Ti2SnSr3O9 (space group Cmmm, orthorhombic) was studied in PBEsol, where its hole mass (harmonic mean over directions) equals 1.180 m_e.